First-principles data

According to hybrid DFT (HSE06), threefold vacancy beside Sc in HfO2 at Δμ(O) = −3 eV has a trap depth of the first electron of 1.73 eV, a first-electron lattice relaxation energy E_rel of 1.18 eV, a correlation energy U of the defect center of 0.617 eV and an E_B of 0.913 eV.